Simulation summary

Crystal, Space group, Functional, Remark, net magnetic moment μ [μB/atom]
Sc4C2OCl2, "P6_3mc, hexagonal", r2SCAN, -, 0.0
YAs, F-43m, HSE06, -, 0.0
FePd6AlB, P4, r2SCAN, -, 0.0
TiAgS2, "R-3m, rhombohedral", r²SCAN+rVV10, -, 0.0
VSr3Sb3, "Cmce, orthorhombic", r2SCAN, the magnetic order is undecided, 0.0
AlTaCu2, "Cm, monoclinic", r2SCAN, -, 0.0
AlLaSr, "P6_3/mmc, hexagonal", r2SCAN, -, 0.0
Sr2CoRuO6, C2/m, r²SCAN+U, -, 0.0
MnLa2SrO6, "P2_1/c, monoclinic", r²SCAN+U, the magnetic order is undecided, 0.3
SbTeBr, Pnma, r²SCAN+rVV10, -, 0.0
Bi4SnCa4, "Fd-3m, cubic", r2SCAN, -, 0.0
Li2MgTiCu2Ga2, P-4m2, PBEsol, -, 0.0
Mo2ZnO5, "P3m1, trigonal", r2SCAN, the magnetic order is undecided, 0.0
LiCo2Rh, P4mm, r2SCAN, -, 1.1
BeMn6Ti2Hf2Si, "P-3m1, trigonal", r2SCAN, -, 0.0
MoGaSbSe5, "P-3, trigonal", r²SCAN+rVV10, -, 0.0
Cu3NiO6, R-3, r²SCAN+U, -, 0.2
PoTeSe, "Cmc2_1, orthorhombic", rev-vdW-DF2, -, 0.0
Mn3Sb8, "C2/c, monoclinic", r2SCAN, -, 1.0
ZnV3O6, Pc, r²SCAN+U, -, 0.5
SrZn2O7Te2, "R32, rhombohedral", r2SCAN, -, 0.0
In9Ti5Ge6, "P2_1, monoclinic", r2SCAN, -, 0.0
CaSiO2, "Imma, orthorhombic", r2SCAN, -, 0.0
MoS2, P-6m2, r²SCAN+D4, -, 0.0
CuMgGeVO6, "P-1, triclinic", r²SCAN+U, -, 0.0
AgTaSb2Te6, P3, r²SCAN+rVV10, the magnetic order is undecided, 0.0
VTiN2, "P4/nmm, tetragonal", r2SCAN, -, 0.0
Zn5Mn2MgBa2Ge2As2, "I4/mmm, tetragonal", r2SCAN, -, 0.0
NiW2Ti, "Pmm2, orthorhombic", r2SCAN, the magnetic order is undecided, 0.0
Au2O2F6, "P-1, triclinic", r²SCAN+rVV10, -, 0.0
WVCoN4, "P3m1, trigonal", r2SCAN, the magnetic order is undecided, 0.0
VGd, "P2_1/c, monoclinic", r2SCAN, the magnetic order is undecided, 3.5